Computed values

DFT-r2SCAN predicts that orthorhombic ZrV3C4 (space group Pmm2, No. 25) (lattice parameters set to TiV3C4 values) (remark: without LO-TO splitting) has a highest-frequency Γ mode without LO–TO splitting of 766 cm-1. HSEsol gives tetragonal PtPd2Li (space group P4/mmm, No. 123) a B0 of 164 GPa. DFT-r2SCAN gives tetragonal TiZrNi (space group I4mm, No. 107) a density of 6.644 g/cm3, a mean NN distance of 2.649 Å, a unit-cell edge length a of 3.060 Å, a unit-cell edge length c of 10.56 Å and a ⟨d⟩ from the Zr site to its 14 NNs of 3.023 Å. rVV10 predicts that β-PbO (space group Pbcm) (+1% biaxial strain in the (100) plane) has a softest optical mode frequency at q = 0 (negative if unstable) of 17.49 cm-1. rVV10 predicts that rhombohedral YGaH6 (space group R-3m, No. 166) has a V/N of 8.8 Å³ per atom. DFT-HSE06 gives orthorhombic Cu2SnS3 (space group Cmc21, No. 36) a calculated bandgap energy of 0.93 eV. DFT-HSE06 predicts that TiNH (space group F-43m) has a calculated bandgap energy of 1.28 eV. PET-OMat-S (machine-learned potential) predicts that Al6C3TeS2 (space group C2) has an arithmetic mean of the Voigt and Reuss shear moduli of 56.96 GPa, an E_Hill of 143.4 GPa, a maximum phonon frequency at Γ (simulation cell) of 674.6 cm-1, a ΔH_mix relative to Al2CS (P-4m2) and Al2CTe (P-4m2) of 32.36 meV atom⁻¹, a Poisson's ratio (Voigt–Reuss–Hill average) of 0.258 and a longitudinal acoustic velocity (polycrystalline average) of 7.345 km s⁻¹. RPA@r²SCAN gives MoRuAg (space group I4mm) an E_form of 0.36 eV/atom. r²SCAN-L predicts that orthorhombic V5Ir (space group Cmmm, No. 65) has an E_form of -0.32 eV/atom. HSE06+BSE gives orthorhombic Ba3Br2Cl4 (space group Amm2, No. 38) a real part of the complex refractive index at 589 nm with excitonic effects of 1.992. SevenNet-l3i5 (machine-learned potential) predicts that cubic PtPd6Cu (space group Fm-3m, No. 225) has a B0 of 168 GPa. DFT-r2SCAN gives K6Hg3O (space group C2/m) (at 3 GPa) a softest optical mode frequency at q = 0 (negative if unstable) of 23.15 cm-1. DFT-r2SCAN gives orthorhombic Al4CO4 (space group Cmc21, No. 36) (under biaxial strain of +1% in the (001) plane) a strain energy of 1.977 meV atom⁻¹ and an avg. in-plane stress (+ = tension) of 2.542 GPa. DFT-PBEsol predicts that B2 RuAl (under biaxial strain of -0.5% in the (110) plane) has an EPC constant λ of 0.355 and an average distance an electron travels between collisions at 300 K of 9.153 nm. DFT-r2SCAN gives tetragonal CaCuTeF (space group P4/nmm, No. 129) (under biaxial strain of -0.75% in the (001) plane) a calculated min. direct gap of 2.287 eV. HISS+SOC gives tetragonal VTa2B2 (space group P4/mbm, No. 127) (lattice parameters set to VMo2B2 values) a calculated bandgap energy of 0.00 eV. DFT-PBEsol gives tetragonal ordered Sr0.5Ca0.5MoO4 (space group I-4, No. 82) a V/N of 13.6 Å³ per atom. DFT-PBEsol gives tetragonal TaNbMoRh (space group P4mm, No. 99) a ρ0λ averaged over transport directions of 9.256 10⁻¹⁶ Ω m², a (ρλ)_ab of 8.999 10⁻¹⁶ Ω m², a c-axis resistivity–mean free path product of 9.818 10⁻¹⁶ Ω m², a Poisson's ratio (Voigt–Reuss–Hill average) of 0.347, a longitudinal acoustic velocity (polycrystalline average) of 5.351 km s⁻¹ and a transverse acoustic velocity vT in polycrystalline form of 2.588 km s⁻¹. DFT-r2SCAN gives orthorhombic Pd5Ag3 (space group Cmmm, No. 65) (uniaxially strained by +0.8% along [010]) a density of states within about 0.2 eV of the Fermi energy of 0.730 states/eV per atom, a strain energy of 0.169 meV atom⁻¹ and a uniaxial stress (tension positive) of 0.620 GPa. DFT-HSE06 gives antiperovskite Co3InN a density of states within about 0.2 eV of the Fermi energy of 0.149 states/eV per atom, a spin polarisation in the vicinity of the Fermi level of -26.26 % and a highest spin moment of any atom of 1.146 μ_B. DFT-r2SCAN predicts that rhombohedral AlBP2 (space group R3m, No. 160) (under an applied pressure of 6 GPa) has a calculated bandgap energy of 0.63 eV. PBEsol+DMFT predicts that tetragonal ZrPd2Cu (space group I4/mmm, No. 139) has a calculated bandgap energy of 0.00 eV. DFT-PBEsol gives RbScMnCl6 (space group P312) an E_form of -1.82 eV/atom. DFT-HSE06 predicts that cubic NiSnP (space group F-43m, No. 216) has a calculated bandgap energy of 0.00 eV. DFT-r2SCAN gives hexagonal CaNiCu4 (space group P-6m2, No. 187) a V/N of 14.3 Å³ per atom. DFT-HSE06 gives tetragonal Ti2PdRhZn2In2 (space group P-4m2, No. 115) a V/N of 16.1 Å³ per atom. DFT-PBEsol predicts that tetragonal Be2Zn3S4Se (space group I-4m2, No. 119) has a C13 of 64.16 GPa, a C33 of 123.1 GPa, a C44 of 55.51 GPa, a Poisson's ratio (Voigt–Reuss–Hill average) of 0.280, a longitudinal acoustic velocity (polycrystalline average) of 5.923 km s⁻¹ and a transverse acoustic velocity vT in polycrystalline form of 3.273 km s⁻¹. DFT-r2SCAN predicts that orthorhombic Zr2VWCo2Si4 (space group C222, No. 21) has a density of states within about 0.4 eV of the Fermi energy of 0.614 states/eV per atom, a spin polarisation in the vicinity of the Fermi level of 5.27 %, a maximum phonon frequency at Γ (simulation cell) of 503.0 cm-1, a highest spin moment of any atom of 1.415 μ_B and a ΔH_mix relative to ZrWCoSi2 (I-4m2) and ZrVCoSi2 (I-4m2) of 5.118 meV atom⁻¹. DFT-r2SCAN gives trigonal CsKBiF6 (space group P3m1, No. 156) an E_form of -2.61 eV/atom. r²SCAN+SOC predicts that AlB2 (space group P6/mmm) has a V/N of 8.5 Å³ per atom. DFT-r2SCAN gives tetragonal Ti2Rh (space group I4/mmm, No. 139) (-3% [001] uniaxial strain, lateral dimensions fixed) a softest optical mode frequency at q = 0 (negative if unstable) of 184.5 cm-1.